Sc4Al3N7 (Cm), sulfur substituting for nitrogen (SN) (site 4 of 7), 1 in 21 | HSE06 hybrid DFT | calculated widest DOS gap near the Fermi level EF 1.494 eV | calculated energy separation between the highest filled and lowest empty states 0.000 eV
wurtzite magnesium telluride, lithium substituting for magnesium (LiMg), 12.5% Li | mBJ | calculated widest DOS gap near the Fermi level EF 3.478 eV | calculated energy separation between the highest filled and lowest empty states 0.000 eV [measured: undoped MgTe (β, wurtzite, P63mc): band gap = 3.49 eV (direct)]
Pb5Sn3SeTe7 (R3m) | r2SCAN meta-GGA | formation enthalpy -0.43 eV atom⁻¹
SrEu3Mg4Bi8 (Amm2) | HSE06 hybrid DFT | formation enthalpy -0.70 eV atom⁻¹
TiNb2CN2 (I4/mmm), (110) surface, 8.7 Å film | r2SCAN meta-GGA | workfunction 3.03 eV
La2PdO2(101) surface (I4/mmm), 11.3 Å film | mBEEF | VBM depth below vacuum 2.12 eV
MnCo4Te6 (R-3) | DFT (PBEsol) (remark: not the ground state) | cell volume per atom 18.6 Å³/atom
Sn2O3 (R-3), sheet, 1 layer | rVV10 | directionally averaged hole effective mass (harmonic mean) 1.169 m₀
La2PtSe (R-3m) | PET-OMAD-S (machine-learned potential) | c44 12.44 GPa | VRH Poisson's ratio 0.415 | longitudinal sound velocity vl (polycrystalline) 3.279 km/s | shear sound speed (polycrystalline) 1.249 km/s | θD from the mean sound velocity 139.7 K
SrCuCrS3 (P21/m), fluorine substituting for sulfur (FS) (next to 3 Cr), 8.33% F | PBEsol+U | M_tot per cell 13 Bohr magnetons | highest spin moment of any atom 3.667 Bohr magnetons
Cu3Au-type VPt3, tin substituting for platinum (Sn_Pt), 1 in 24 | DFT (PBEsol) | density of states within about 0.4 eV of the Fermi energy 0.979 states/eV per atom | near-EF spin polarization 71.72 % | M_tot per cell 12.8 Bohr magnetons | highest spin moment of any atom 1.631 Bohr magnetons
NbVSi(001) surface (Pnma), 3.9 Å film | N12 | density of states within about 0.2 eV of the Fermi energy 0.970 states/eV per atom